Calculated properties

r2SCAN+rVV10 run on ordered HgTe0.5S0.5 in R3m finished: calculated E_gap = 0.00 eV